Task: estimate the HSE06+D3 result for C13H6F3I2N [P212121] (at 2 GPa).
Answer: longest I bond length in the first coordination shell 2.085 Å and volumetric strain -13.86 %

Q: What does HSE06+D3 give for ICl3 [P-1] (at 0.5 GPa)?
A: The longest I bond length in the first coordination shell is 2.353 Å and the volumetric strain is -7.156 %.